DFT results

According to r²SCAN+rVV10, the band of the C-H stretch of CH3 bonded to N (the higher in wavenumber of 2 such; 2 modes per cell) at the reacting site after the step SiMe3(NMe2) → SiMe3* + NMe2* on bare Mo(110) surface (slab model with a cell area of 1.1 nm²) (remark: not checked against measurements; the product may have lower forms) has an infrared intensity (per cell, field normal to the surface) of 53 km/mol.

According to DFT-PBEsol, the band of the bend of OH bonded to Si (mixed with the motion of the slab's own bonds; the 3rd highest in wavenumber of 3 such; one mode per cell) at the reacting site before the step O-H* + SiMe3(OEt) → O-SiMe2(OEt)* + CH4 on a-SiO<sub>2</sub> with 4.1 surface OH sites per nm² (slab model with a cell area of 1.5 nm²) (remark: not checked against measurements; one small patch, and a learned potential made the glass; less sure, as it couples to atoms that were held; rough, from few k-points) has an infrared intensity (per cell, summed over both in-plane directions) of 360 km/mol.

At the DFT-PBEsol level, the band of the symmetric Hf-Cl stretch of Cl bonded to Hf and Rh (one mode per cell) at the reacting site after the step HfCl4 → HfCl3* + Cl* on bare Rh(111) surface (slab model with a cell area of 1.0 nm²) (remark: not checked against measurements; the product may have lower forms) shows an infrared intensity (per cell, field normal to the surface) of 1.9 km/mol.

According to DFT-PBEsol, the band of the rock of CH2 bonded to C and three Ru (2 modes per cell) at the reacting site after the step ZnEt* → Zn* + Et* (earlier: ZnEt2 dissociates at its bond to Et) on bare Ru(0001) surface (slab model with a cell area of 1.0 nm²) (remark: not checked against measurements; the product may have lower forms) has an infrared intensity (per cell, field normal to the surface) of 0.0 km/mol.

At the rev-vdW-DF2 level, the band of the rock of CH2 bonded to C and N (mixed with the rock of CH3 bonded to C; the higher in wavenumber of 2 such; one mode per cell) at the reacting site before the step O-SiH2(NEt2)* + H2O → O-SiH2(OH)* + HNEt2 (earlier: SiH2(NEt2)2 binds at O-H and loses NEt2 as HNEt2) on a-InGaZnO<sub>4</sub> with 6.9 surface OH sites per nm² (slab model with a cell area of 1.2 nm²) (remark: not checked against measurements; one small patch, and a learned potential made the glass) shows an infrared intensity (per cell, field normal to the surface) of 1.9 km/mol.

According to rev-vdW-DF2, the band of the twist of SiH2 bonded to two Ge (one mode per cell) at the reacting site after the step SiH2(g) → SiH2* (at neighbouring atoms of two dimers in one row (bare Ge and bare Ge)) on bare Si(001) slab with the (2×1) reconstruction (slab model with a cell area of 2.4 nm²) (remark: not checked against measurements; the product may have lower forms) has an infrared intensity (per cell, field normal to the surface) of 0.1 km/mol.

According to r²SCAN+rVV10, the band of the symmetric C-H stretch of CH3 bonded to C (2 modes per cell) at the reacting site after the step ZnEt* → Zn* + Et* (earlier: ZnEt2 dissociates at its bond to Et) on bare Ir(111) surface (slab model with a cell area of 1.0 nm²) (remark: not checked against measurements; noisy force constants; the product may have lower forms) has an infrared intensity (per cell, field normal to the surface) of 2.9 km/mol.

At the r²SCAN+rVV10 level, the band of the symmetric N-H stretch of hydrogen-bonded NH2 bonded to Si (6 modes per cell) at the reacting site before the step N-H* + HfCl4 → N-HfCl3* + HCl on (10-10) face of beta-Si<sub>3</sub>N<sub>4</sub> carrying 4.5 NH<sub>2</sub> sites and 4.5 NH sites per nm² (slab model with a cell area of 1.3 nm²) (remark: not checked against measurements) shows an infrared intensity (per cell, field normal to the surface) of 15 km/mol.

At the DFT-PBEsol level, the band of the O-H stretch of hydrogen-bonded OH bonded to two Zr (one mode per cell) at the reacting site after the step O-H* + HfCl4 → O-HfCl3* + HCl on hydroxylated monoclinic ZrO<sub>2</sub>(001) slab carrying 7.5 bridging OH groups per square nanometer (slab model with a cell area of 1.1 nm²) (remark: not checked against measurements; the product may have lower forms) shows an infrared intensity (per cell, field normal to the surface) of 1.5 km/mol.

According to rev-vdW-DF2, the band of the Al-N stretch of NH2 bonded to Al (the higher in wavenumber of 2 such; one mode per cell) at the reacting site before the step N-H* + MoO2Cl2 → N-MoO2Cl* + HCl on AlN(10-10), with one NH2 on each top Al and one H on each top N (0.9 nm² cell) (remark: not checked against measurements; less sure, as it couples to atoms that were held) has an infrared intensity (per cell, field normal to the surface) of 41 km/mol.

At the rev-vdW-DF2 level, the band of the O-H stretch of weakly hydrogen-bonded OH bonded to two Hf (one mode per cell) at the reacting site after the step O-H* + O-HfCl3* → (O)2HfCl2* + HCl (earlier: HfCl4 binds at O-H and loses Cl as HCl) on a-HfO<sub>2</sub> with 6.7 surface OH sites per nm² (slab model with a cell area of 1.2 nm²) (remark: not checked against measurements; one small patch, and a learned potential made the glass; the product may have lower forms) shows an infrared intensity (per cell, field normal to the surface) of 48 km/mol.

According to rev-vdW-DF2, the band of the O-H stretch of hydrogen-bonded OH bonded to two Al and Ti (the higher in wavenumber of 2 such; one mode per cell) at the reacting site after the step O-SiMe3* + TiCl4 → O-TiCl3* + SiMe3Cl (earlier: SiMe3(NMe2) binds at O-H and loses NMe2 as HNMe2) on hydroxylated (0001) surface of α-Al<sub>2</sub>O<sub>3</sub> at a bridging OH coverage of 15.3 nm⁻² (slab model with a cell area of 1.4 nm²) (remark: not checked against measurements; the product may have lower forms) has an infrared intensity (per cell, field normal to the surface) of 3.0 km/mol.